DFT results

| Crystal | Symmetry | Method | Remark | Result |
|---|---|---|---|---|
| Al5Co2MnHf2 | P4/mbm | r2SCAN meta-GGA | - | quadrupole coupling size (Mn) 9.18 MHz; highest NQR line (Mn) 2.76 MHz; field gradient Vzz (Co) 1.31 ×10²¹ V/m²; field gradient's asymmetry (Co) 0.17; quadrupole coupling size (Co) 13.3 MHz; highest NQR line (Co) 2.85 MHz |
| RbYbS2O8 | P2/c | r2SCAN meta-GGA | - | volume 14 Å³/atom |
| Ni7Mg | Fm-3m | r2SCAN meta-GGA | - | elastic constant (C11) 245 GPa; elastic constant (C12) 149 GPa; elastic constant (C44) 130 GPa |
| InPTe4 | P-42c | r2SCAN+rVV10 | - | elastic constant (C11) 40.2 GPa; elastic constant (C12) 3.1 GPa; elastic constant (C13) 8.8 GPa; elastic constant (C33) 21.6 GPa; elastic constant (C44) 7.5 GPa; elastic constant (C66) 1.0 GPa |
| Pt4Na3Ge4 | I-43m | r2SCAN meta-GGA | - | electrons per atom (filled shells, Pt 5d) 9.0; band centre from the Fermi level (filled shells, Pt 5d) -4.01 eV; electrons per atom (filled shells, Ge 4s) 1.6; band centre from the Fermi level (filled shells, Ge 4s) -9.12 eV; electrons per atom (filled shells, Ge 4p) 2.9; band centre from the Fermi level (filled shells, Ge 4p) -3.69 eV |
| HoTb2Tl3S6 | C2/m | r2SCAN+rVV10 | 4f levels left out | energy above hull 0.0 meV/atom; density 6.93 g/cm³; formation energy with spin-orbit coupling -1.700 eV/atom |
| Cd3PI2Br | Pm | r2SCAN+rVV10 | - | electrons per atom (filled shells, Cd 4d) 10; band centre from the valence band top (filled shells, Cd 4d) -8.09 eV; electrons per atom (filled shells, P 3p) 4.6; band centre from the valence band top (filled shells, P 3p) -1.48 eV; electrons per atom (filled shells, I 5p) 5.6; band centre from the valence band top (filled shells, I 5p) -2.14 eV |
| Au3As2F18 | P21/c | r2SCAN+rVV10 | - | formation energy -1.7 eV/atom |
| C12H16FeN2O8 | P-1 | r2SCAN+rVV10 | - | electron mass (at 16° from the normal to the ab plane) 2.2 m_e; electron mass (at 17° from a) 13 m_e; electron mass (at 14° from b) 16 m_e |
| Dy6CoTe2 | P-62m | r2SCAN+rVV10 | 4f levels left out | computed band gap 0.0 eV |
| La2CaTe4 | P2/m | r2SCAN+rVV10 | - | shear modulus 20.1 GPa; Young's modulus 50.2 GPa; Poisson ratio 0.25; density 5.21 g/cm³; hydrostatic bulk modulus 32.6 GPa; universal anisotropy index 0.68 |
| C12H10Cl2N6O8 | P-1 | HSE06 hybrid DFT | - | computed least direct gap 2.99 eV; computed band gap with spin-orbit coupling 2.99 eV |